{"formula": "Fe-Co-Pt-Ni compound Fe2Co2PtNi", "sg": "P-3m1, trigonal", "case": "(10-10)-oriented surface, 3.5 Å film", "xc": "GGA-PBEsol", "mean nearest-neighbor separation [Å]": 2.275, "geometric slab thickness excluding atomic radii [Å]": 2.178, "minimum distance between any two atoms [Å]": 2.173}
{"formula": "Ba-Sr-In compound Ba4SrIn6", "sg": "P-6m2, hexagonal", "case": "neutral indium-site vacancy (V_{In}) (10-fold site), 33-atom cell", "xc": "r²SCAN", "density of states N(E) averaged over approximately E_F ± 0.4 eV [states/eV per atom]": 0.641}